Calculated properties

half-Heusler MgPtSb
functional: SCAN
N(E) within ~0.2 eV of EF: 0.408 states/eV per atom
Fermi velocity averaged over the Fermi surface: 8.134 10⁵ m/s

CaSn3O4 [Cm], pressurized to 2 GPa
functional: rev-vdW-DF2
remark: doubtful
mh* (harmonic average over directions): 1.109 mₑ